Simulation summary

Task: estimate the rev-vdW-DF2 result for S in place of one Si atom in the top plane of the Mo/Si-terminated tetragonal MoSi2(110) surface (S relaxes off the site).
Answer: z(S) − z(top atoms of clean surface) 1.17 Å, Δr(S) relative to the lattice site 1.67 Å, S–Si nearest-neighbour distance 2.13 Å, S–Mo nearest-neighbour distance 2.55 Å, atoms-in-molecules (AIM) charge of sulfur -1.06 e and max. host atom displacement 0.28 Å